We ran rev-vdW-DF2 on trigonal Sc$_{2}$Ge$_{2}$S$_{5}$ [P$\bar{3}$m1, #164] and found that its mean electron effective mass is 0.38 m_e.

We ran PBE+D3 on a two-dimensional (2D) nanosheet of Sn$_{3}$S$_{4}$Se$_{2}$ (uniaxially strained in-plane by -0.75%, normal to a shortest lattice vector) and found that its mean electron effective mass is 0.34 m_e.

We ran DFT (PBEsol) on tetragonal LiBiHf$_{2}$O$_{6}$ [I$\bar{4}$2m, #121] and found that its mean electron effective mass is 0.46 m_e.

We ran DFT-LDA on trigonal ZrSiC$_{2}$ [P3m1, #156] (remark: doubtful) and found that its mean electron effective mass is 0.99 m_e.